DFT results

B₄FeNi₄Pd₂Ru [No. 38]
functional: r2SCAN
mean distance from Ru to its 15 nearest neighbours: 2.567 Å